LaYInAl (F-43m), on the lattice of LaYInZn by DFT-PBEsol (remark: without LO-TO splitting) => maximum zone-center phonon frequency (no LO-TO splitting) 212 cm⁻¹
Sn$_{3}$Ni$_{2}$Cu$_{4}$Sb$_{3}$ (R32), +3% biaxial (11$\bar{2}$0) strain at constant perpendicular cell length by DFT (r2SCAN) (remark: without LO-TO splitting) => maximum zone-center phonon frequency (no LO-TO splitting) 202 cm⁻¹
Mn$_{3}$Si (Pm$\bar{3}$m) by HISS (remark: doubtful; without LO-TO splitting) => maximum zone-center phonon frequency (no LO-TO splitting) 241 cm⁻¹
LiNbSe3 (R3c) by DFT (r2SCAN) (remark: without LO-TO splitting) => maximum zone-center phonon frequency (no LO-TO splitting) 310 cm⁻¹
Ag2ZrCl6 (R-3), -1% biaxial strain in the (0001) plane by rVV10 (remark: without LO-TO splitting) => maximum zone-center phonon frequency (no LO-TO splitting) 314 cm⁻¹
CuPt$_{2}$Co (Pmmm) by DFT (LDA) (remark: without LO-TO splitting) => maximum zone-center phonon frequency (no LO-TO splitting) 247 cm⁻¹
Mn2InGa (P4/mmm), on the lattice of Ti2InGa by HISS (remark: without LO-TO splitting) => maximum zone-center phonon frequency (no LO-TO splitting) 217 cm⁻¹
CuSrLiF$_{6}$ (P312), +2.25% uniaxial deformation along [1$\bar{1}$00] by DFT (r2SCAN) (remark: without LO-TO splitting) => maximum zone-center phonon frequency (no LO-TO splitting) 517 cm⁻¹